Computed values

With PET-OMat-S (machine-learned potential), we obtain for MoAl12 (Im-3) a volume of 16.8 Å³/atom.